| compound | system | method | remark | mean cation–N bond length for 4-coordinate N at the surface [Å] | average Bader charge of surface N_4c [e] | mean surface M–(μ_2-NH2) distance [Å] | mean Bader charge of surface μ_2-NH2 [e] | mean cation–O bond length for 2-coordinate O at the surface [Å] | average Bader charge of surface O_2c [e] |
|---|---|---|---|---|---|---|---|---|---|
| free-standing (111) slab of monoclinic (P21/c) HfO2 with 5 cation layers | NH substituted for O on both faces, 2 per face per 49 Å² cell | r²SCAN+rVV10 | not checked against measurements | 2.13 | -1.70 | 2.30 | -0.64 | 2.01 | -1.29 |